Within r2SCAN+rVV10, a (131)-oriented Ga1 S3 Se2 Y6 surface (space group C2/m) is found to have a work function φ of 2.78 eV. Within DFT-r2SCAN, the (10-12) surface of MoB3 (space group R-3m) is found to have a work function φ of 5.07 eV. a (113)-oriented Ag5 Pd6 Sb1 surface (space group Pmmm) was studied in DFT-r2SCAN, where its work function φ equals 4.71 eV. a (110)-oriented Cd1 Pd1 Zr4 surface (space group P4/mmm) was studied in DFT-PBEsol, where its work function φ equals 3.89 eV. a (010)-oriented Ga2 N1 Ta4 surface (space group Pbam) was studied in DFT-r2SCAN, where its work function φ equals 4.17 eV. Within DFT-r2SCAN, a (001)-oriented Mo1 Pd1 surface (space group Pmma) is found to have a work function φ of 4.91 eV. a (211)-oriented Ge1 Hf2 surface (space group I4/mcm) was studied in DFT-PBEsol, where its work function φ equals 4.23 eV. Within DFT-r2SCAN, a (100)-oriented body-centered cubic lanthanum surface is found to have a work function φ of 2.65 eV. Experiment gives La (α, hexagonal, P63/mmc) a work function of 3.5 eV.